First-principles data

compound & space group & system & theory & ρph(300 K) from r2SCAN with any SOC correction [μΩ cm] & r2SCAN electron mean free path at 300 K, including any spin-orbit correction [nm] \\
\hline
Sc2ZrN3 & Immm, No. 71 & spin-orbit: if heavy & phonons alone in r2SCAN, at 300 K & 11.18 & 12.9 \\
Na4Ag3Al10Si4 & I4/mmm & spin-orbit: if heavy & phonons alone in r2SCAN, at 300 K & 20.88 & 17.6 \\